{"compound": "SiOCH, modeled as methylated amorphous SiO2 with 2.8 Si-CH3 and 1.4 OH per nm²", "system": "reaction [C2H3O2]* + MoO2Cl2 → Cl* + [C2H3O2]MoO2Cl at a full inhibitor layer of acetic acid (bound by AcOH + OH* → C2H3O2* + H2O; 0.7 per nm²), 1.45 nm² cell", "method": "rev-vdW-DF2//r²SCAN+rVV10", "remark": "not checked against measurements; an unconfirmed saddle; one patch of a glass that a learned potential made; the slab may have a lower form", "transition-state energy (relative to the separated reactants) [eV]": 0.88, "activation barrier (from the adsorbed state) [eV]": 1.31}
{"compound": "bare Cu(111)", "system": "reaction HfCp(NMe2)3 → Hf(C5H5)(NMe2)2* + NMe2* (HfCp(NMe2)3 = (cyclopentadienyl)tris(dimethylamido)hafnium) at a full inhibitor layer of pyrrole (bound by pyrrole → C4H4N* + ½ H2; 4.0 per nm²), 1.48 nm² cell", "method": "r²SCAN+rVV10", "remark": "not checked against measurements; an unconfirmed saddle; the inhibitors move aside, over an unknown barrier", "transition-state energy (relative to the separated reactants) [eV]": 0.61, "activation barrier (from the adsorbed state) [eV]": 1.53, "shift of the transition-state energy by the inhibitor (inhibited less uninhibited surface, each at its best site) [eV]": 1.38}
{"compound": "pristine Ru(0001)", "system": "reaction HfCp(NMe2)3 → Hf(C5H5)(NMe2)2* + NMe2* (HfCp(NMe2)3 = (cyclopentadienyl)tris(dimethylamido)hafnium) at a full inhibitor layer of ethanol (bound by EtOH → C2H5O* + ½ H2; 5.7 per nm²), 1.57 nm² cell", "method": "optB88-vdW//r²SCAN+rVV10", "remark": "not checked against measurements; an unconfirmed saddle; includes a rearrangement of the surface; the inhibitors move aside, over an unknown barrier", "transition-state energy (relative to the separated reactants) [eV]": 1.00, "activation barrier (from the adsorbed state) [eV]": 1.82, "shift of the transition-state energy by the inhibitor (inhibited less uninhibited surface, each at its best site) [eV]": 2.70}
{"compound": "amorphous Si3N4, surface groups: 4.3 NH2/nm² + 4.3 NH/nm²", "system": "reaction Ru(tmm)(CO)3 → Ru(tmm)(CO)2* + CO (Ru(tmm)(CO)3 = tricarbonyl(trimethylenemethane)ruthenium) at a full inhibitor layer of butanoic acid (bound by nPrCOOH + NH2* → C4H7O2* + NH3; 4.3 per nm²), less one molecule per cell,, 1.16 nm² cell", "method": "r²SCAN+rVV10", "remark": "not checked against measurements; its edge-sharing tetrahedra may be unusually reactive; one patch of a glass that a learned potential made; the slab has a lower form", "transition-state energy (relative to the separated reactants) [eV]": 1.58, "activation barrier (from the adsorbed state) [eV]": 2.18, "shift of the transition-state energy by the inhibitor (inhibited less uninhibited surface, each at its best site) [eV]": 0.66, "reaction energy (from the separated reactants to the adsorbed products) [eV]": 0.89, "reaction energy (from the separated reactants to the separated products) [eV]": 0.98}